Simulation summary

a-Si0.83Al0.17O1.77N0.09 | r²SCAN+rVV10 (remark: a learned potential made the glass; this method failed its lab check; its conductivities tend to be low) | Allen–Feldman thermal conductivity κ_AF at 300 K: 0.963 W/mK | thermal diffusivity κ/(ρc) at 300 K: 0.537 mm²/s
a-Ag3.9Sb33.6Te62.5 (at.%) | r²SCAN+rVV10 (remark: a learned potential made the glass; this method failed its lab check; its conductivities tend to be low) | Allen–Feldman thermal conductivity κ_AF at 300 K: 0.149 W/mK | thermal diffusivity κ/(ρc) at 300 K: 0.129 mm²/s
a-SiO2–TiO2 (92 mol% SiO2, 8 mol% TiO2) | r²SCAN+rVV10 (remark: a learned potential made the glass; this method failed its lab check; its conductivities tend to be low) | Allen–Feldman thermal conductivity κ_AF at 300 K: 0.917 W/mK | thermal diffusivity κ/(ρc) at 300 K: 0.558 mm²/s
a-(SiO2)0.742(Al2O3)0.124(CaO)0.135 | r²SCAN+rVV10 (remark: a learned potential made the glass; the cells have voids; this method failed its lab check; its conductivities tend to be low) | Allen–Feldman thermal conductivity κ_AF at 300 K: 0.899 W/mK | thermal diffusivity κ/(ρc) at 300 K: 0.490 mm²/s